When substitutional technetium on the hafnium site in monoclinic hafnium oxide (charge -1, spin 1, about C1 symmetry, nucleus: Hf with 7 O at 2.04 to 2.24 Å, 3.33 Å from the atom with the most spin) is calculated with DD-PBE0 on HSE06 geometries (remark: hardly checked against measurements for such a metal; the isotropic part lacks core polarization), the isotropic component of the ¹⁷⁷Hf hyperfine tensor is 5.85 MHz and the dipolar ¹⁷⁷Hf hyperfine coupling constant T (A∥ = a_iso + 2T) is 0.32 MHz.